First-principles data

r2SCAN + T-matrix and Boltzmann transport predicts that the Li_{C} defect in 4H-CSi (space group #186) (4H, C(k) site, q = -1, off-center Li (vacancy-interstitial-like), no phonon-carrier scattering, orientational average) (remark: this method missed its lab check on dopants that give free carriers; the defect's scattering is probably a little low) has a threshold defect concentration (lowering the lattice thermal conductivity at 300 K by 10%) of 4.9e+18 cm⁻³ and a threshold defect concentration (lowering the lattice thermal conductivity at 300 K by 50%) of 8.2e+19 cm⁻³.